## IrLa2NaO6 (P2_1/c), Li_i⁰ center, 40-atom supercell, elemental reference states
r2SCAN+D3(BJ) results
remark: doubtful: it includes the strain energy of another functional's geometry
E_form: -1.43 eV

## NiCu4 (I4/mmm), (101) surface, 9.9 Å film
HISS results
density of states within about 0.2 eV of the Fermi energy: 0.289 states/eV per atom

## (10-10) Cu3SiTi2 surface (P6_3/mmc), d_slab = 4.2 Å
HSE06 results
remark: doubtful
work function: 4.01 eV

## BiIn10Sn4 (I4/m)
PBEsol results
remark: doubtful
density of states within about 0.4 eV of the Fermi energy: 0.461 states/eV per atom

## Cu2CdSiS2Te2 (Fmm2), Bi substituting for Te, 1 in 8
r2SCAN results
ΔE_sub: 1.52 eV

## N9Ta8V (R3m), far configuration
SG4 results
density of states within about 0.4 eV of the Fermi energy: 0.073 states/eV per atom

## (11-20) CaGa2LaPd4 surface (P-6m2), d_slab = 10.9 Å
r2SCAN+SOC results
work function: 3.58 eV

## Cd3MgO6Zn2 (Pm), V_Cd⁰ center (site 3 of 3), 24-atom supercell, elemental reference states
SevenNet-0 (machine-learned potential) results
E_form: 4.57 eV

## (010) Bi2FeHfO6 surface (P2_1/c), d_slab = 12.0 Å
TM results
E_vac − E_VBM: 4.34 eV

## Bi4Hf5 (I4/m), V_Hf⁰ center (13-fold site), 27-atom host supercell, Bi-rich regime
MACE-MPA-0 (machine-learned potential) results
E_form: 1.06 eV

## RhPtAg (P4/nmm), Cu substituting for Ag, 25% Cu
r2SCAN results
lattice constant a: 2.743 Å
c-axis lattice parameter: 11.89 Å
average distance from the impurity site to the 12 nearest atoms: 2.790 Å
per-atom volume change ΔV/V_0: -2.619 %

## ordered Cs0.5Na2.5As (P3m1)
r2SCAN results
volume: 30.4 A^3/atom